DFT results

free-standing (010) slab of antipolar orthorhombic (Pbca) HfO2 with 6 cation layers, indexed on a 10.0 × 5.2 × 5.0 Å cell, with 2 × (O replaced by NH) on each face per 50 Å² cell | r2SCAN+rVV10 (remark: not checked against measurements; sensitive to the arrangement of H; the k-mesh can miss a band edge) | electron affinity from the bulk CBM, averaged over both surfaces: 3.02 eV
a free-standing (101) film of 8 cation layers cut from polar orthorhombic (Pca21) Hf0.5Zr0.5O2, polar axis c, Hf and Zr in alternate planes, 1×2 cell, with 1 × (O²⁻ added on the positive face and O²⁻ taken off on the negative face) per 74 Å² cell | r2SCAN+rVV10 (remark: not checked against measurements; the k-mesh can miss a band edge) | electron affinity E_vac − EC (bulk EC, surface with positive bound polarization charge): 2.58 eV | electron affinity (EA) based on the bulk conduction band edge, on the face with negative polarisation charge: 1.89 eV
a free-standing (110) film of 4 cation layers cut from rutile (P42/mnm) SnO2, 2×1 cell, with 2 HF taken up on each face per 43 Å² cell | r2SCAN+rVV10 (remark: not checked against measurements; sensitive to the arrangement of H; the k-mesh can miss a band edge) | electron affinity from the bulk CBM, averaged over both surfaces: 6.75 eV
unsupported ultrathin film of rutile-phase TiO2 (P42/mnm) consisting of 6 cation planes parallel to (110), 2×1 cell, bare, doped with 1 Ta for Ti and 1 N for O per 38 Å² cell, dopants in the outermost cation layer | one-shot HSE06 on r2SCAN+rVV10 orbitals and geometries (remark: not checked against measurements; one-shot gaps come out too wide in this compound; the k-mesh can miss a band edge) | electron affinity (E_vac − EC), near-dopant face: 4.08 eV | electron affinity of the far surface: 4.37 eV | calculated bandgap energy (counting any surface states): 3.58 eV